First-principles data

| crystal | case | theory | remark | energy of the segregated solute minus that of the solute on a substitutional site in bulk Mo [eV] |
|---|---|---|---|---|
| Cu at the Σ11 (332)[1-10] symmetric tilt grain boundary in bcc Mo | Mo-site substitution, d = 1.9 Å from the GB plane, GB area per solute 0.93 nm² | r²SCAN | this method missed its lab check | -0.79 |